First-principles data

Within DFT-HSE06, Ti replacing Hf adjacent to interstitial N in m-hafnium(IV) oxide (in its lowest form at each charge) (remark: not checked against measurements) is found to have a transition level above the valence band top at a hydrostatic volume change of -1.5% (+1/-1) of 2.731 eV, a transition level above the valence band top at a hydrostatic volume change of +1.5% (+1/-1) of 2.619 eV, a transition level above the valence band top at -2% biaxial strain in the (001) plane (+1/-1) of 2.636 eV, a transition level above the valence band top at +2% biaxial strain in the (001) plane (+1/-1) of 2.723 eV, a transition level above the valence band top at -1% strain under uniaxial stress along [100] (+1/-1) of 2.712 eV and a transition level above the valence band top at +1% strain under uniaxial stress along [100] (+1/-1) of 2.621 eV.